Calculated properties

Q: What does DFT-r2SCAN give for V substituting for Si in alpha-cristobalite SiO2 in P41212 (1 in 8)?
A: The net spin magnetisation per cell is 1 μB and the maximum atom-resolved spin moment is 0.803 μB.